DFT results

Ni2In-type CaF₂ (#194); sX-LDA (remark: doubtful: it includes the strain energy of another functional's geometry); energy relative to the fluorite structure: 204.4 meV/atom
BaF₂ (#189); r²SCAN; energy relative to the fluorite structure: 23.58 meV/atom